Simulation summary

* orthorhombic Th2IrSi3 in Imm2, no. 44: linear response in PBEsol electron-phonon coupling constant λ 0.41